Simulation summary

Q: What does r²SCAN+rVV10 give for hafnium substituting for vanadium in ZrVO4F (C2/m) (site fraction 1/4) (remark: doubtful)?
A: The computed max. energy gap near EF is 2.140 eV.